First-principles data

We ran B3LYP-D4/C-PCM on the first intermediate in the aqueous cleavage of the Al-N bond of Al(OH)2(H2O)-NHAl(OH)2(H2O) (a cluster model of AlN) by two HF (3 further explicit waters, etchant at 1 mol/L, its parts already together, a path on which the metal first binds the new group; at this point: with the bond whole and a new group other than water on the metal) and found that its Al–N distance to the leaving group is 1.936 Å, its Al-F bond length (entering group) is 1.720 Å and its bond angle between the newly attached and departing groups is 114 deg.

When the first transition state in the aqueous cleavage of the Al-N bond of Al(OH)2(H2O)-NHAl(OH)2(H2O) (a cluster model of AlN) by HO2⁻ (keeping its O-O bond) (3 further explicit waters, etchant at 1 mol/L, a path on which the metal first binds the new group; at this point: Al-O forms and 2 H transfers) is calculated with B3LYP-D4/C-PCM, the Al–N distance to the leaving group is 1.970 Å, the magnitude of the imaginary wavenumber is 756 1/cm, the r(Al–O, forming) is 1.966 Å and the angle θ between the incipient bond and the bond to the leaving group (LG) is 91 deg.

We ran B3LYP-D4/C-PCM on the first transition state in the aqueous cleavage of the Al-N bond of Al(OH)2(H2O)-NHAl(OH)2(H2O) (a cluster model of AlN) by H3PO4 (3 further explicit waters, etchant at 1 mol/L, a path on which the metal first binds the new group; at this point: Al-O forms) and found that its Al–N distance to the leaving group is 1.909 Å, its magnitude of the imaginary wavenumber is 86 1/cm, its r(Al–O, forming) is 2.667 Å and its angle θ between the incipient bond and the bond to the leaving group (LG) is 75 deg.

We ran PBE0-D3(BJ) on gaseous Al(NMe2)2(OH) and found that its interatomic distance between the central aluminum atom and the nitrogen atom of the ligand is 1.768 Å, its interatomic distance between the central aluminum atom and the oxygen atom of the ligand is 1.701 Å, its IAO atomic charge at the Al center is 1.31 e and its Bader partial charge on the Al centre is 2.46 e.

We ran ωB97X-D3(BJ) on the reactant complex of the gas-phase ligand exchange Nb((CH3)3CN)(N(CH3)2)3 + Al(CH3)3 → Nb((CH3)3CN)(N(CH3)2)2(CH3) + Al(N(CH3)2)(CH3)2 (singlet state) and found that its Al-N internuclear distance for the bond formed in going from reactants to products is 2.02 Å and its Al–N Mayer BO (bond made in the reaction) is 0.42.

When an intermediate of the gas-phase ligand exchange Ru(Me-amd)2(CO)2 + AlH3 → RuH(Me-amd)(CO)2 + AlH2(Me-amd) (singlet, with both the old and the new bonds; Me-amd: N,N'-dimethylacetamidinate) is calculated with ωB97X-D3(BJ), the Al-N internuclear distance for the bond formed in going from reactants to products is 1.89 Å and the Al–N Mayer BO (bond made in the reaction) is 0.78.

When the gas-phase protolysis Al(N(CH3)2)3 + CH3OH → Al(N(CH3)2)2(CH3O) + HN(CH3)2 is calculated with ωB97X-D3(BJ), the length of the reacting Al–N bond in the first reactant is 1.78 Å, the Al-N Mayer BO (reacting bond, reactant 1) is 1.11, the q(Al) (Hirshfeld, reactant 1) is 0.58 e, the length of the reacting H–O bond in the second reactant is 0.96 Å and the Mayer bond order of the second reactant's reacting hydrogen–oxygen bond is 0.98.

We ran ωB97X-D3(BJ) on the gas-phase reaction Al(CH3CH(CH3)O)(CH3)2 + Si(NH2)(OSiH3)3 → Al(CH3)2(NH2) + Si(OSiH3)3(OCH(CH3)2) (second reactant: a molecular model of an amino group on oxide; surface modeled: silicon oxynitride) and found that its r(Al–N) for the bond formed in the first product is 1.78 Å, its Mayer bond order between the newly bonded Al and N atoms in the first product is 1.20, its first product's Hirshfeld charge on aluminum is 0.58 e, its r_Si–O (new bond in product 2) is 1.62 Å, its Mayer's bond order for the new silicon-oxygen bond in the second-listed product is 1.22 and its Hirshfeld charge of the reaction-site Si atom in the second product is 0.60 e.